DFT results

According to r²SCAN, elpasolite Cs₂KScCl₆ has a lattice constant a of 10.92 Å, a density of 2.871 g/cm³ and a mean distance to the nearest neighbour of 2.812 Å. Experiment gives Cs2KScCl6 (Fm-3m) a = 10.88 Å (elpasolite (cubic K2NaAlF6 type), powder X-ray diffraction).

According to GGA-PBEsol, Cs₂SI₄ (I4/mmm) has a bulk modulus of 8 GPa.

At the vdW-DF-cx level, Hg₂Ag₃ (C2/m) (remark: without LO-TO splitting) shows a highest zone-center phonon of 159 cm-1.

According to MACE-MPA-0 (machine-learned potential), Nb₇Pt (I4/mmm) (remark: without LO-TO splitting) has a highest zone-center phonon of 217 cm-1.

At the HSE06 level, B₃As₂Sb (Imm2) shows a computed band gap of 1.46 eV.

At the SevenNet-l3i5 (machine-learned potential) level, MgCuP (P6₃mc) (remark: without LO-TO splitting) shows a highest zone-center phonon of 287 cm-1.

According to TM, Ti₂Ge₂O₇ (C2/m) (in the unit cell of Ti₂Si₂O₇) has a density of states within about 0.4 eV of the Fermi level of 0.294 states/eV per atom, a spin polarisation near the Fermi level of 89.38 % and a largest spin moment on one atom of 0.855 μB.

At the r²SCAN level, LaHfNi₂ (Amm2) shows a volume of 19.0 Å³/atom.